Calculated properties

TaRu3 (P-6m2) was studied in revTPSS, where its ΔHf equals 0.05 eV/atom. Bi₂Se (P3̄m1) was studied in rev-vdW-DF2, where its ΔHf equals -0.21 eV/atom. Au₃Pd₄Sc (I4/mmm) was studied in r2SCAN meta-GGA, where its ΔHf equals -0.51 eV/atom. Within r2SCAN+rVV10, AlMg₃Sr₂ (P6₃/mmc) is found to have a ΔHf of -0.14 eV/atom. Cu₂GeSe₄Sr (Ama2) was studied in r2SCAN meta-GGA, where its ΔHf equals -0.82 eV/atom. Nb3Mo2Ru (P4/mmm) was studied in r2SCAN meta-GGA, where its ΔHf equals -0.21 eV/atom. Ag₆HgSe₆Si (Pmn2₁) was studied in r2SCAN+rVV10, where its ΔHf equals -0.23 eV/atom. Li3Ni4CrO8 (C2/m) was studied in r2SCAN+U, where its ΔHf equals -1.67 eV/atom. Ni₆P₂Sb₄Sr₃ (Immm) was studied in r2SCAN meta-GGA, where its ΔHf equals -0.67 eV/atom. GePtY₂ (P2₁/m) was studied in r2SCAN meta-GGA, where its ΔHf equals -1.20 eV/atom. Within r2SCAN+rVV10, AsGe₄Te₅ (Immm) is found to have a ΔHf of 0.03 eV/atom. Ga₃Mn₅ (P4/mmm) was studied in r2SCAN meta-GGA, where its ΔHf equals -0.19 eV/atom. Within r2SCAN+rVV10, InSb₃Te₆ (R3m) is found to have a ΔHf of -0.20 eV/atom. FeMn (Pmma) was studied in r2SCAN meta-GGA, where its ΔHf equals 0.14 eV/atom. When Mn4Si7 (P-4c2) is measured, the formation enthalpy is -308.5 kJ/mol, or -0.2907 eV/atom (298 K). Mn4Si7 (P-4c2) was studied in DFT (PBEsol), where its ΔHf equals -0.53 eV/atom. Within r2SCAN meta-GGA, BCuF₅ (C2/c) is found to have a ΔHf of -2.53 eV/atom.